{"compound": "cubic rhenium(VI) oxide", "method": "MS2", "density of states within about 0.4 eV of the Fermi level [states/eV per atom]": 0.219}